Computed values

[PBE+U] SrB2VO6 (#148): formation energy from the elements = -2.9 eV atom⁻¹
[DFT (PBE)] Sr2Co2Ge (#43): formation energy from the elements = 0.0 eV atom⁻¹
[PW91] WMoTe4, sheet (remark: doubtful: it includes the strain energy of another functional's geometry): formation energy from the elements = -0.1 eV atom⁻¹
[PET-OMat-S+D3(BJ) (machine-learned potential)] InSb3Se3Te3 (#160): formation energy from the elements = -0.2 eV atom⁻¹
[DFT (PBE)] WMo (Cmmm): formation energy from the elements = 0.0 eV atom⁻¹
[DFT (PBE)] NbTa2Si6 (#12): formation energy from the elements = -0.4 eV atom⁻¹
[DFT (PBE)] TbNi4C4 (P42/nmc): formation energy from the elements = 0.2 eV atom⁻¹
[DFT (PBE)] FeCoO3 (R-3): formation energy from the elements = -1.1 eV atom⁻¹
[MACE-MPA-0 (machine-learned potential)] ScInAl2O6 (#155), ordered, space group R32, 100% unlike pairs: formation energy from the elements = -2.8 eV atom⁻¹
[WC] Sr2HfTiO6 (#123) (remark: doubtful: it includes the strain energy of another functional's geometry): formation energy from the elements = -3.3 eV atom⁻¹
[DFT (PBE)] In3Al3P3Sb2As (#1): formation energy from the elements = -0.3 eV atom⁻¹
[DFT (PBEsol)] Sr2ScTaO6 (#38): formation energy from the elements = -3.2 eV atom⁻¹
[r2SCAN meta-GGA] CoAuSn8 (C222): formation energy from the elements = 0.0 eV atom⁻¹
[MACE-MPA-0 (machine-learned potential)] GaBC (P-6m2) (remark: doubtful: it relaxed to a cell whose proportions differ from the given one's by over 8%): formation energy from the elements = 0.2 eV atom⁻¹
[DFT-LDA] InGaSeTe (#160): formation energy from the elements = -0.3 eV atom⁻¹
[PBEsol+D3] In2GaSb3 (I-4m2): formation energy from the elements = -0.1 eV atom⁻¹
[PET-OMat-S (machine-learned potential)] Fe3Co2 (#69): formation energy from the elements = 0.0 eV atom⁻¹
[DFT (PBEsol)] TiPSe3, sheet: formation energy from the elements = -0.5 eV atom⁻¹
[DFT (PBEsol)] TiTe2, two-dimensional (2D) nanosheet: formation energy from the elements = -0.7 eV atom⁻¹
[r2SCAN meta-GGA] Li2NbSe2 (P-4m2): formation energy from the elements = -0.7 eV atom⁻¹
[optB88-vdW] NbZrS2Te2 (#187): formation energy from the elements = -0.9 eV atom⁻¹
[PBE+U] K2MnNiO3 (#19): formation energy from the elements = -1.5 eV atom⁻¹
[PET-OMAD-S (machine-learned potential)] HgBe2SeTe2 (#119): formation energy from the elements = -0.3 eV atom⁻¹
[PET-OMat-S (machine-learned potential)] SnSi5 (#44): formation energy from the elements = 0.1 eV atom⁻¹